V on W's site in amorphous W36Si14N50, mean over sites
functional: DFT-r2SCAN
remark: not checked against measurements; a learned potential made the glass; some hops don't start from their lowest state; some hops differ from the host atom's; sites were chosen for an easy hop of the host's atom
vacancy-mechanism activation energy referenced to W self-diffusion, ΔE<sub>m</sub> − E<sub>b</sub> with E<sub>b</sub> positive for attraction: -0.43 eV